Computed values

Compound  Symmetry  Case  Functional  Defect formation enthalpy ΔH_f [eV]
CaPt2Ga2  P4/nmm  neutral Pt-on-Ca antisite, 30-atom cell, from the pure elements  PET-OMat-S (machine-learned potential)  2.84
PbFCl-type ZrOS  -  neutral vacant Zr site, 24-atom supercell, elemental reference states  DFT-PBEsol  10.45